First-principles data

compound; symmetry; system; theory; remark; result
HfGe; Cmcm; (010) surface plane, slab: large; the study of adsorption in HSE06 (starting from r²SCAN's structures); -; DFT-HSE06 adsorption energy of atomic hydrogen 0.33 eV
Rh₂IrS₄; C2/m; (100) surface plane; the study of adsorption in HSE06 (starting from r²SCAN+rVV10's structures); -; "DFT-HSE06 adsorption energy of atomic hydrogen -0.93 eV; DFT-HSE06 adsorption energy of atomic sulfur -0.68 eV; HSE06 adsorption energy of H relative to that of S -0.26 eV"
NaAgGa₂O₄; P3̄m1; (011̄2) surface plane; the study of adsorption in HSE06 (starting from r²SCAN's structures); at this coverage; DFT-HSE06 adsorption energy of atomic hydrogen 0.48 eV
AgZr₃Te₆; P3̄1m; (0001) surface plane; the study of adsorption in HSE06 (starting from r²SCAN's structures); -; "DFT-HSE06 adsorption energy of atomic hydrogen 0.72 eV; adsorption energy E_ads of CO calculated with the HSE06 hybrid functional -0.62 eV; atomic hydrogen adsorption energy minus CO adsorption energy with the HSE06 hybrid functional 1.34 eV"
ZrP₂; Pnma; (210) surface plane; the study of adsorption in HSE06 (starting from r²SCAN's structures); -; "DFT-HSE06 adsorption energy of atomic hydrogen 0.04 eV; adsorption energy E_ads of OH calculated with the HSE06 hybrid functional -1.18 eV; atomic hydrogen adsorption energy minus OH adsorption energy with the HSE06 hybrid functional 1.22 eV"
Hf₁₇Ge₁₈; P2₁; (001) surface plane; the study of adsorption in HSE06 (starting from r²SCAN's structures); on one of two sides that nearly tie; "DFT-HSE06 adsorption energy of atomic hydrogen -0.22 eV; HSE06 adsorption energy of H relative to that of N 0.76 eV"
Sr₂Bi₃O₆; Imm2; (010) surface plane, slab: large; the study of adsorption in HSE06 (starting from r²SCAN's structures); -; DFT-HSE06 adsorption energy of atomic hydrogen -0.67 eV
ScHf₄Mo₄Sn₃B₁₂; P3̄m1; (0001) surface plane; the study of adsorption in HSE06 (starting from r²SCAN's structures); -; "DFT-HSE06 adsorption energy of atomic hydrogen 0.54 eV; adsorption energy E_ads of CO calculated with the HSE06 hybrid functional -0.75 eV; atomic hydrogen adsorption energy minus CO adsorption energy with the HSE06 hybrid functional 1.29 eV"
La6SiTe5; P-3m1; (01-14) surface; the study of adsorption in HSE06 (starting from r²SCAN+D4's structures); -; DFT-HSE06 adsorption energy of atomic hydrogen -0.35 eV
Pd₆PtAu₂Cd₉; Cmmm; (313) surface plane; the study of adsorption in HSE06 (starting from r²SCAN's structures); -; "DFT-HSE06 adsorption energy of atomic hydrogen -0.28 eV; DFT-HSE06 adsorption energy of atomic sulfur -0.71 eV; HSE06 adsorption energy of H relative to that of S 0.42 eV"
NaZr2TaC2S2; R-3m; (0001) surface; the study of adsorption in HSE06 (starting from r²SCAN's structures); -; DFT-HSE06 adsorption energy of atomic hydrogen 0.46 eV
ScHf5C6; C2/m; (131) surface; the study of adsorption in HSE06 (starting from r²SCAN's structures); -; DFT-HSE06 adsorption energy of atomic hydrogen -1.30 eV
YBiS₃; Pnma; (100) surface plane, slab: large; the study of adsorption in HSE06 (starting from r²SCAN+rVV10's structures); at this coverage; DFT-HSE06 adsorption energy of atomic hydrogen 1.01 eV
B₁₇N₁₅; R3m; (112̄0) surface plane, slab: large; the study of adsorption in HSE06 (starting from r²SCAN's structures); -; DFT-HSE06 adsorption energy of atomic hydrogen 0.04 eV
K₂Cu₇ZnS₆; Cmm2; (011) surface plane; the study of adsorption in HSE06 (starting from r²SCAN's structures); -; DFT-HSE06 adsorption energy of atomic hydrogen -0.42 eV
wurtzite GaN; P63mc; (10-10) surface; the study of adsorption in HSE06 (starting from r²SCAN's structures); -; DFT-HSE06 adsorption energy of atomic hydrogen -0.65 eV
AuHf₃₀SbC₁₅TeBr₂₈; Cm; (001) surface plane; the study of adsorption in HSE06 (starting from r²SCAN's structures); -; "DFT-HSE06 adsorption energy of atomic hydrogen 0.03 eV; adsorption energy E_ads of OH calculated with the HSE06 hybrid functional -0.14 eV; atomic hydrogen adsorption energy minus OH adsorption energy with the HSE06 hybrid functional 0.17 eV"
Mg2RhAgSb2; I-42d; (110) surface; the study of adsorption in HSE06 (starting from r²SCAN+rVV10's structures); -; DFT-HSE06 adsorption energy of atomic hydrogen -0.38 eV
Ni10Ir5OsTe32; C2/m; (001) surface; the study of adsorption in HSE06 (starting from r²SCAN's structures); -; "DFT-HSE06 adsorption energy of atomic hydrogen -0.40 eV; DFT-HSE06 adsorption energy of atomic sulfur 0.48 eV; HSE06 adsorption energy of H relative to that of S -0.88 eV"
Cu₇Ge₂; C2/m; (310) surface plane; the study of adsorption in HSE06 (starting from r²SCAN's structures); -; "DFT-HSE06 adsorption energy of atomic hydrogen -0.36 eV; DFT-HSE06 adsorption energy of atomic sulfur -0.79 eV; HSE06 adsorption energy of H relative to that of S 0.43 eV"
Sc₉Hf₁₁C₄N₁₆; C2/m; (001) surface plane; the study of adsorption in HSE06 (starting from r²SCAN's structures); -; DFT-HSE06 adsorption energy of atomic hydrogen 0.35 eV
LiAgGa₂O₄; Pc; (010) surface plane, slab: large; the study of adsorption in HSE06 (starting from r²SCAN's structures); at this coverage; DFT-HSE06 adsorption energy of atomic hydrogen -0.34 eV
Lu₃RhS₆; Fdd2; (100) surface plane, slab: large; the study of adsorption in HSE06 (starting from r²SCAN+rVV10's structures); -; DFT-HSE06 adsorption energy of atomic hydrogen -0.08 eV
CoNi₃Si₄; P2₁/m; (012) surface plane; the study of adsorption in HSE06 (starting from r²SCAN's structures); -; "DFT-HSE06 adsorption energy of atomic hydrogen -0.70 eV; DFT-HSE06 adsorption energy of atomic sulfur -1.21 eV; HSE06 adsorption energy of H relative to that of S 0.51 eV"